Simulation summary

With PBEsol+U+V, we obtain for AlCrO3 (R3c) (element: Cr) an average linear-response Hubbard U of 6.44 eV, an average metal–ligand intersite Hubbard V from linear response of 0.90 eV and a d character of the VBM (PBEsol+U+V) of 15 %.